{"formula": "La3Sb2Te", "sg": "P-3m1, No. 164", "xc": "r2SCAN+rVV10", "resistivity times mean free path along worst axis [×10⁻¹⁶ Ω m²]": 33.3}
{"formula": "Sc4CoNi", "sg": "C2/c", "xc": "DFT (r2SCAN)", "nearest neighbours (Sc–Co) [Å]": 2.58, "nearest neighbours (Sc–Ni) [Å]": 2.63}
{"formula": "Ga5Mo2", "sg": "P4/mbm, No. 127", "xc": "DFT (r2SCAN)", "permittivity at 633 nm (ε1)": 0.02, "permittivity at 633 nm (ε2)": 21}
{"formula": "AlTi2Ge3", "sg": "Amm2, No. 38", "xc": "DFT (r2SCAN)", "shear modulus [GPa]": 88.3, "Young's modulus [GPa]": 213, "Poisson ratio": 0.20, "density [g/cm³]": 5.96, "hydrostatic bulk modulus [GPa]": 117, "universal anisotropy index": 0.26}
{"formula": "RhLiI4", "sg": "C2/m, No. 12", "xc": "r2SCAN+rVV10", "calculated least direct gap with spin-orbit coupling [eV]": 1.11}
{"formula": "Au2Eu", "sg": "Imma, No. 74", "xc": "DFT (r2SCAN)", "electrons per atom (filled shells, Eu 5d)": 1.6, "band centre from the Fermi level (filled shells, Eu 5d) [eV]": -3.31, "electrons per atom (filled shells, Eu 4f)": 6.9, "band centre from the Fermi level (filled shells, Eu 4f) [eV]": -0.37, "electrons per atom (filled shells, Au 5d)": 9.7, "band centre from the Fermi level (filled shells, Au 5d) [eV]": -4.57}
{"formula": "AgTlSeCl6", "sg": "P312, No. 149", "xc": "r2SCAN+rVV10", "mean Bader charge (Tl) [e]": 0.80, "mean Bader charge (Ag) [e]": 0.65, "mean Bader charge (Se) [e]": 1.27, "mean Bader charge (Cl) [e]": -0.45}
{"formula": "Mg5ScLa2", "sg": "I4/mmm, No. 139", "xc": "DFT (r2SCAN)", "formation energy [eV per atom]": -0.06}
{"formula": "CaNbB2O6", "sg": "R-3, No. 148", "xc": "DFT (r2SCAN)", "electron mass (in the ab plane) [m_e]": 9.1, "electron mass (along c) [m_e]": 20}
{"formula": "AuBa2Si2", "sg": "C2/m, No. 12", "xc": "DFT (r2SCAN)", "volume [Å³ per atom]": 28.9}
{"formula": "Ag8Sr3", "sg": "Immm, No. 71", "xc": "DFT (r2SCAN)", "formation energy [eV per atom]": -0.20}
{"formula": "CuPr2O4", "sg": "Cmce, No. 64", "xc": "r2SCAN+U", "formation energy [eV per atom]": -2.83}